Calculated properties

## calcium titanium nitride (CaTi$_2$N$_3$) [No. 71]
PET-MAD-S 1.6 (machine-learned potential) results
volume: 12 Å³ per atom

## AsP$_5$ [No. 8]
HSE06+D3(BJ) results
computed band gap: 0.7 eV